Computed values

Crystal  Symmetry  Method  Result
InCuPtHf  P4_2/mmc, no. 131  DFT (r2SCAN)  density of states within about 0.4 eV of the Fermi energy 0.459 states/eV per atom; total energy with respect to the F-43m-ordered phase 152.0 meV/atom
Al3Mn2RhHf3  P-62m, no. 189  DFT (PBEsol)  elastic stiffness coefficient c13 117.0 GPa; elastic stiffness coefficient c33 130.8 GPa; elastic stiffness coefficient c44 85.29 GPa; maximum local spin moment 1.544 μB; Poisson's ratio νH in the Hill approximation 0.338; longitudinal acoustic velocity (polycrystalline average) 4.464 km s⁻¹
Li2CuCl3  I4/mmm  MACE-MPA-0 (machine-learned potential)  formation energy from the elements -1.38 eV/atom
Ta2Mo9  C2/m  PET-OMat-S (machine-learned potential)  atomic volume 16.2 Å3/atom